{"compound": "orthorhombic F3Tl", "space_group": "Pnma", "method": "HSE06", "calculated band gap [eV]": 3.4}
{"compound": "rhombohedral Al2BaZn", "space_group": "R-3m", "system": "(11-20)-oriented surface, t_film = 4.3 Å", "method": "HSE06", "calculated band gap [eV]": 0.0}
{"compound": "rhombohedral CaSSeY", "space_group": "R3m", "system": "(11-20)-oriented surface, t_film = 9.9 Å", "method": "HSE06", "calculated band gap [eV]": 0.0}
{"compound": "Sc4HfAl2", "space_group": "R-3m", "system": "(0001) surface, 21.8 Å film", "method": "HSE06", "calculated band gap [eV]": 0.0}
{"compound": "tetragonal InIr2Zr", "space_group": "I4/mmm", "system": "(100)-oriented surface, t_film = 6.4 Å", "method": "r²SCAN+D3(BJ)-ATM", "calculated band gap [eV]": 0.0}
{"compound": "orthorhombic GePt2Y", "space_group": "Pnma", "system": "(001)-oriented surface, t_film = 8.3 Å", "method": "HISS", "calculated band gap [eV]": 0.0}
{"compound": "cubic AlCoHfRu", "space_group": "F-43m", "system": "(110)-oriented surface, t_film = 8.6 Å", "method": "HSE06", "calculated band gap [eV]": 0.0}
{"compound": "LuPtSn", "space_group": "P-62m", "system": "(10-10) surface, 6.4 Å film", "method": "HSE06", "calculated band gap [eV]": 0.0}
{"compound": "trigonal Al2Ni2Se5", "space_group": "P-3m1", "method": "SCAN+rVV10", "remark": "not the ground state; doubtful", "calculated band gap [eV]": 0.0}
{"compound": "orthorhombic Ag3Au4", "space_group": "Immm", "system": "(110)-oriented surface, t_film = 11.7 Å", "method": "MS-PBEl", "calculated band gap [eV]": 0.0}
{"compound": "HfSe", "space_group": "I41md", "system": "(100) surface, 7.0 Å film", "method": "HSE06", "calculated band gap [eV]": 0.0}
{"compound": "CaPb2O2Cl2", "space_group": "C2/m", "method": "HSE06", "calculated band gap [eV]": 3.4}
{"compound": "NaBi3O4Br2", "space_group": "Amm2", "system": "(110) surface, 3.9 Å film", "method": "HISS", "calculated band gap [eV]": 4.1}
{"compound": "tetragonal CaN2Si", "space_group": "I-42d", "system": "(110)-oriented surface, t_film = 3.7 Å", "method": "r2SCAN", "calculated band gap [eV]": 2.5, "expt.": "bulk CaN2Si (orthorhombic, Pbca): optical gap = 4.16 eV (powder, diffuse reflection spectrum)"}
{"compound": "orthorhombic F2HNa", "space_group": "Pnnm", "system": "(001)-oriented surface, t_film = 5.2 Å", "method": "GW (G0W0 from r²SCAN)", "remark": "doubtful", "calculated band gap [eV]": 11.6}
{"compound": "orthorhombic In2S2Se2Zn", "space_group": "Cmm2", "method": "HSE06", "calculated band gap [eV]": 2.0}
{"compound": "orthorhombic CuV5", "space_group": "Cmmm", "system": "(010)-oriented surface, t_film = 6.0 Å", "method": "vdW-DF-cx", "calculated band gap [eV]": 0.0}
{"compound": "AgAlZr", "system": "(001)-cut slab, thickness ≈ 11 Å, indices referred to the ordered cell", "method": "HSE06", "calculated band gap [eV]": 0.0}
{"compound": "cubic AgCaGaMg", "space_group": "F-43m", "method": "vdW-DF3-opt2", "calculated band gap [eV]": 0.0}
{"compound": "trigonal F6Li2Zr", "system": "(11-20)-oriented surface, t_film = 5.0 Å", "method": "HISS", "calculated band gap [eV]": 9.8}
{"compound": "tetragonal La2MgPt2", "space_group": "P4/mbm", "method": "HSE03", "calculated band gap [eV]": 0.0}
{"compound": "monoclinic F6InTiTl", "space_group": "Cm", "method": "r²SCAN+rVV10+SOC", "calculated band gap [eV]": 2.6}
{"compound": "cubic NbSnTiV", "space_group": "F-43m", "system": "(110)-oriented surface, t_film = 9.1 Å", "method": "GAM", "remark": "doubtful", "calculated band gap [eV]": 0.0}
{"compound": "tetragonal Te2Ti3", "space_group": "I4/mmm", "method": "LDA", "calculated band gap [eV]": 0.0}
{"compound": "monoclinic O2Sn", "space_group": "C2/m", "method": "HISS", "calculated band gap [eV]": 4.5, "expt.": "O2Sn (tetragonal, P42/mnm): band gap = 3.6 eV"}
{"compound": "tetragonal AgLuTe2", "space_group": "P-421m", "method": "HSE06", "calculated band gap [eV]": 1.5}
{"compound": "monoclinic C3N2Zr8", "space_group": "C2/m", "method": "HISS", "calculated band gap [eV]": 0.0}
{"compound": "triclinic Sb2Zn3", "space_group": "P-1", "system": "(100)-oriented surface, t_film = 4.2 Å", "method": "r2SCAN", "calculated band gap [eV]": 1.2}
{"compound": "MnFe2Pt", "space_group": "I4/mmm", "method": "HSE06", "remark": "not the ground state", "calculated band gap [eV]": 0.0}
{"compound": "Nb2C", "system": "(010) film, about 8 Å thick, with Zr for the outermost Nb", "method": "HISS", "calculated band gap [eV]": 0.0}
{"compound": "orthorhombic Pt3Sn2", "space_group": "Pnma", "system": "(110)-oriented surface, t_film = 8.9 Å", "method": "N12", "calculated band gap [eV]": 0.0}
{"compound": "orthorhombic Al6TaW", "space_group": "Cmmm", "method": "vdW-DF3-opt1", "calculated band gap [eV]": 0.0}